DFT results

| Crystal | System | Method | Energy relative to zinc blende [meV atom⁻¹] |
|---|---|---|---|
| rocksalt cadmium sulfide | initial space group Pmmn | LDA | 70.77 |